First-principles data

## Sn2CuAu (P-3m1, #164)
DFT-PBE results
formation enthalpy: -0.1 eV/atom